DFT results

With DD-r2SCANH with spin-orbit coupling, we obtain for Ga₈O₅(BO₄)(BO₃)₃ [Cm] a DD-r2SCANH minimum direct gap minus fundamental gap of 0.02 eV.

Calculations on Ca₂Zr₇O₁₆ [R3̄] with DD-r2SCANH with spin-orbit coupling yield a DD-r2SCANH minimum direct gap minus fundamental gap of 0.12 eV.

With DD-r2SCANH with spin-orbit coupling, we obtain for NaTa₃O₈ [P2₁/c] a DD-r2SCANH minimum direct gap minus fundamental gap of 0.07 eV.

With DD-r2SCANH, we obtain for Ba₂NdAlO₅ [P2₁] (remark: 4f levels left out) a DD-r2SCANH minimum direct gap minus fundamental gap of 0.02 eV.

Calculations on bixbyite In2O3 [Ia-3] with DD-r2SCANH with spin-orbit coupling yield a DD-r2SCANH minimum direct gap minus fundamental gap of 0.00 eV.

Calculations on KGe₂N₃ [Cmc2₁] with DD-r2SCANH with spin-orbit coupling yield a DD-r2SCANH minimum direct gap minus fundamental gap of 0.00 eV.

With DD-r2SCANH, we obtain for NdYI3 [C2/m] (remark: 4f levels left out) a DD-r2SCANH minimum direct gap minus fundamental gap of 0.17 eV.

With DD-r2SCANH with spin-orbit coupling, we obtain for Cd₂UO₅ [C2/c] a DD-r2SCANH minimum direct gap minus fundamental gap of 0.00 eV.